TiNi4As2 (space group No. 136)
functional: r²SCAN
net magnetic moment μ: 0.11 μ_B/atom

Zr3Ni6Be2 (space group No. 229)
functional: r²SCAN
average energy of a set of vacancies: 1.92 eV

Na11CuSi12O12N12 (space group No. 1)
functional: r²SCAN+rVV10
self-trapping energy E_ST of a hole: 1.24 eV
hole polaron level above the VBM: 2.39 eV

MgTa2O6 (magnesium tantalate) (space group No. 60)
functional: r²SCAN
ΔE_f: -3.14 eV per atom

LiB (lithium monoboride) (space group No. 194)
functional: a learned potential, on slabs that it relaxed and DFT didn't
Wulff-averaged surface energy from slabs optimized by a machine learning interatomic potential without DFT relaxation: 1.05 J/m²
Wulff area fraction of the main facet family from slabs relaxed with a machine-learning potential but not with DFT: 83 %
flatness of the equilibrium crystal shape from slabs relaxed with a machine-learning potential rather than DFT: 1
elongation of the Wulff construction from slabs optimized with a machine learning interatomic potential but not with DFT: 3.16
sphericity Ψ of the Wulff construction from slabs optimized with a machine-learned interatomic potential and not with DFT: 0.78

ZrNi4Ge2 (space group P42/mnm)
functional: LDA
V/N: 12.6 Å^3/atom

Ca3MgSb2N6 (space group No. 12)
functional: r²SCAN+rVV10
ΔE_f: -0.72 eV per atom

Ba2WO2N2 (space group P21/c)
functional: r²SCAN
ΔE_f: -2.00 eV per atom

Y7TiGeW7O32 (space group P1)
functional: r²SCAN+U
remark: the magnetic order is undecided
net magnetic moment μ: 0.02 μ_B/atom

AlB2-type MgB2 (space group P6/mmm), dilute Al solute
functional: r²SCAN
solution energy of Al on the Mg site: -0.08 eV
solution energy of Al on the Mg site at saturation: 0.14 eV
relaxation volume of Al on the Mg site: -3.7 Å^3
Al_Mg–vacancy binding energy: -0.05 eV

FePd2 (space group P63/mmc)
functional: r²SCAN
V/N: 14.2 Å^3/atom

Be4TiN4 (space group No. 13)
functional: r²SCAN
D_calc: 3.27 g/cc
energy relative to the most stable decomposition products: 146 meV per atom
energy of cohesion: 5.52 eV per atom

LaTiSbO6 (space group P-1)
functional: r²SCAN
net magnetic moment μ: 0.00 μ_B/atom

V3Ga2C2 (space group No. 194)
functional: r²SCAN
ΔE_f: -0.53 eV per atom

MgHg2ZnSe4 (space group I-42m)
functional: r²SCAN+rVV10
donor level depth E_C − E_D (hydrogenic model): 5.5 meV
hydrogenic donor radius: 89.1 Å
effective static dielectric constant seen by a point charge: 14.8

VGe2 (space group P6222)
functional: r²SCAN+rVV10
D_calc: 7.59 g/cc
energy relative to the most stable decomposition products: 66 meV per atom
energy of cohesion: 4.52 eV per atom
electronic DOS g(E_F): 0.38 per eV per atom